DFT results

## B in place of Ge at the interface of GeO2 on Ge(111), 1.79×10¹⁴ per cm²
r2SCAN results
remark: an idealized interface; this method failed its lab check
interfacial segregation energy (Ge bulk reference): -1.86 eV

## substitutional Se on the Ge site at the NiGe(010)/Ge(001) interface, 1.55·10¹⁴ at./cm²
HSE06 results
remark: the reference site may not be converged; an idealized interface; the same calculation in r2SCAN failed its lab check
interfacial segregation energy (Ge bulk reference): -1.61 eV
energy to transfer the dopant from the NiGe interior to the interface: -0.74 eV
partition energy ΔE_part (NiGe − Ge): -0.88 eV

## interfacial Hf occupying Ge or Si lattice sites in the SiO₂/Si₀.₇₅Ge₀.₂₅(001) heterostructure, 1.66·10¹⁴ at./cm²
HSE06 results
remark: a lone dopant may differ; an idealized interface; this method failed its lab check
energy to transfer the dopant from the Si₀.₇₅Ge₀.₂₅ interior to the interface: -3.61 eV
electron potential energy step due to the dopant, SiO₂ side minus Si₀.₇₅Ge₀.₂₅ side: -0.03 eV

## SiO₂/Si(001) rough interface with C substituted for Si, 0.42·10¹⁴ at./cm²
r2SCAN results
remark: an idealized interface; this method failed its lab check
interfacial segregation energy (Si bulk reference): -0.68 eV
upward shift of the SiO₂ band edges relative to silicon caused by the dopant: -0.02 eV

## Si in place of Ga at the interface of HfN(111) on GaN(0001), 2.85×10¹⁴ per cm²
HSE06 results
remark: the reference site may not be converged; a lone dopant may differ; an idealized interface; the same calculation in r2SCAN failed its lab check on Si and Ge
energy to transfer the dopant from the GaN interior to the interface: -1.24 eV

## substitutional S on the Si site at the MoSi₂(110)/Si(001) interface, 0.56·10¹⁴ at./cm²
r2SCAN results
remark: an idealized interface; this method failed its lab check
interfacial segregation energy (Si bulk reference): -2.53 eV
energy to transfer the dopant from the MoSi₂ interior to the interface: -2.61 eV
ΔSBH for electrons (doped − undoped): -0.11 eV

## Cl as an interstitial at the interface of In0.5Al0.5As on InP(001), 1.43×10¹⁴ per cm²
HSE06 results
remark: a nearly equal site gives another shift
energy to transfer the dopant from the In₀.₅Al₀.₅As interior to the interface: 0.10 eV
shift in band alignment of In₀.₅Al₀.₅As with respect to InP: -0.06 eV

## substitutional B on the Si site at the WSi₂(110)/Si(001) interface, 1.12·10¹⁴ at./cm²
r2SCAN results
remark: the reference site may not be converged; an idealized interface; this method failed its lab check
interfacial segregation energy (Si bulk reference): -1.14 eV
energy to transfer the dopant from the WSi₂ interior to the interface: -1.70 eV
partition energy ΔE_part (WSi₂ − Si): 0.55 eV

## NiGe(101)/Ge(111) interface with Pt substituted for Ni, 1.79·10¹⁴ at./cm²
HSE06 results
remark: an idealized interface; the same calculation in r2SCAN failed its lab check
energy to transfer the dopant from the NiGe interior to the interface: -0.28 eV

## O as an interstitial at the interface of CoSi2(111) on Si(111), type B, 1.95×10¹⁴ per cm²
r2SCAN results
remark: the contact is strongly strained; an idealized interface; this method failed its lab check
interfacial segregation energy (Si bulk reference): 0.04 eV
energy to transfer the dopant from the CoSi₂ interior to the interface: -1.16 eV
partition energy ΔE_part (CoSi₂ − Si): 1.20 eV

## Cl in an interstitial site at the interface between TiN(001) and the Si(001) substrate, 1.35·10¹⁴ at./cm²
r2SCAN results
remark: the contact is strongly strained; a lone dopant may differ; an idealized interface; this method failed its lab check
interfacial segregation energy (Si bulk reference): -3.40 eV
energy to transfer the dopant from the TiN interior to the interface: -10.39 eV
partition energy ΔE_part (TiN − Si): 6.99 eV

## interfacial Ge impurity occupying the Al, Ga or In site in the In₀.₅Al₀.₅As-on-In₀.₅Ga₀.₅As(001) heterostructure, 1.44·10¹⁴ at./cm²
r2SCAN results
energy to transfer the dopant from the In₀.₅Ga₀.₅As interior to the interface: 0.01 eV
energy to transfer the dopant from the In₀.₅Al₀.₅As interior to the interface: -0.09 eV
partition energy in In₀.₅Al₀.₅As relative to In₀.₅Ga₀.₅As: 0.10 eV

## interfacial S occupying As or P lattice sites in the In₀.₅Ga₀.₅As/InP(001) heterostructure, 0.72·10¹⁴ at./cm²
r2SCAN results
energy to transfer the dopant from the InP interior to the interface: -0.04 eV
energy to transfer the dopant from the In₀.₅Ga₀.₅As interior to the interface: -0.06 eV

## NiSi(001)/Si(001) junction with Y replacing Ni at the interface, 1.12·10¹⁴ at./cm²
r2SCAN results
remark: another sort of site lies lower; the contact is strongly strained; an idealized interface; this method failed its lab check
energy to transfer the dopant from the NiSi interior to the interface: -3.10 eV

## SiO₂/Si(001):N_Si, interface site, graded model, 1.69·10¹⁴ at./cm²
r2SCAN results
remark: another sort of site lies lower; a nearly equal site gives another shift; an idealized interface; this method failed its lab check
interfacial segregation energy (Si bulk reference): -1.17 eV
upward shift of the SiO₂ band edges relative to silicon caused by the dopant: -0.14 eV

## TiSi(101)/Si(001) interface with Y substituted for Ti, 1.69·10¹⁴ at./cm²
r2SCAN results
remark: another sort of site lies lower; an idealized interface; this method failed its lab check
energy to transfer the dopant from the TiSi interior to the interface: -0.39 eV
ΔSBH for electrons (doped − undoped): -0.06 eV